crystal & system & functional & remark & total Bader charge of the atoms that came from the gas (at the transition state) [e] & total Bader charge of the atoms that came from the gas (with the products adsorbed) [e] \\
\hline
α-cristobalite SiO2(101) with 4.9 single silanols per nm² & etch step (*O)2SiF2 + CHF3(g) → (*O)SiF3 + *OCHF2 (CHF3 breaking the Si-O back bond; once the site has reacted with 1 HF), 1.63 nm² cell & r2SCAN+rVV10 & charges from the smooth valence density & -0.04 & -0.26 \\